the (201)[010] symmetric tilt grain boundary in C11b MoSi2 by r²SCAN → distance from the center of the largest interstitial hole to the nearest nucleus 2.32 Å
Σ19 (331)[1-10] symmetric tilt grain boundary in fluorite CoSi2 by r²SCAN (remark: may include another fault beside the boundary; a lower structure may exist) → distance from the center of the largest interstitial hole to the nearest nucleus 2.44 Å
(530) symmetrical tilt grain boundary with a Σ17 misorientation about [001] in face-centred cubic aluminum by r²SCAN → distance from the center of the largest interstitial hole to the nearest nucleus 2.26 Å
the a fault with a vector of about [0.44 -0.38 0.5], which began as the Al-rich antiphase boundary on (2 1 0) with displacement vector 1/2[1 -1 1] in CsCl-type OsAl by r²SCAN (remark: it slid to another displacement vector as it relaxed) → maximum interstitial hole radius, hole centre to nearest atom centre 1.76 Å
Σ39 (752)[-111] symmetric tilt grain boundary in bcc Nb by r²SCAN → distance from the center of the largest interstitial hole to the nearest nucleus 2.06 Å
Σ9 (552)/(-1-12)[1-10] asymmetric tilt grain boundary in CsCl-type IrAl by r²SCAN → distance from the center of the largest interstitial hole to the nearest nucleus 2.15 Å
Σ65 (810)[001] symmetric tilt grain boundary in fcc Ir by r²SCAN → distance from the center of the largest interstitial hole to the nearest nucleus 2.39 Å
(31-42) twin boundary in Mg-type Os by r²SCAN → distance from the center of the largest interstitial hole to the nearest nucleus 2.22 Å